- Ti4CoIr (C2/m): r²SCAN theoretical density 8.21 g/cm3, decomposition energy ΔE_d (compound minus competing phases) 24 meV atom⁻¹, cohesive energy per atom 5.62 eV per atom, density of states at the Fermi level 0.64 per eV per atom
- YFe2OsB2 (P6422): r²SCAN theoretical density 9.29 g/cm3, cohesive energy per atom 6.00 eV per atom, density of states at the Fermi level 0.324 per eV per atom
- ScTiSbO6 (P21212): r2SCAN+rVV10 theoretical density 5.10 g/cm3, decomposition energy ΔE_d (compound minus competing phases) 0 meV atom⁻¹, cohesive energy per atom 6.10 eV per atom
- CaMn2P2 (I4/mmm): r2SCAN+rVV10 theoretical density 3.92 g/cm3, decomposition energy ΔE_d (compound minus competing phases) 62 meV atom⁻¹, cohesive energy per atom 4.18 eV per atom
- Mn2IrAl (P1): r²SCAN theoretical density 9.36 g/cm3, decomposition energy ΔE_d (compound minus competing phases) 36 meV atom⁻¹, cohesive energy per atom 4.81 eV per atom, density of states at the Fermi level 0.48 per eV per atom
- In2B (P21/m): r²SCAN theoretical density 6.50 g/cm3, cohesive energy per atom 3.59 eV per atom, density of states at the Fermi level 0.31 per eV per atom
- Cu2GaO4 (Imma): r2SCAN+U theoretical density 6.11 g/cm3, decomposition energy ΔE_d (compound minus competing phases) 77 meV atom⁻¹
- La4O5 (R-3m): r²SCAN theoretical density 6.14 g/cm3, decomposition energy ΔE_d (compound minus competing phases) 74 meV atom⁻¹, cohesive energy per atom 6.66 eV per atom